Computed values

Crystal, Space group, Case, Method, Remark, κ_lat at 300 K with boundary scattering (L = 20 nm) [W/m-K], κ_lat at 300 K with boundary scattering (L = 100 nm) [W/m-K], κ_lat at 300 K with boundary scattering (L = 1000 nm) [W/m-K]
4H-SiC, P63mc, "platinum replacing silicon (Pt_{Si}), 4H phase, 1×10²⁰ defects/cm³ on Si h sites, -1 charge state, spin moment 3 μB each, excluding scattering by free carriers, isotropic average", r²SCAN + T-matrix and Boltzmann transport, this method missed its lab check on dopants that give free carriers; the defect's scattering is probably a little low; leaves out scattering by the defect's spin or reorientation, 25.3, 54.6, 86.2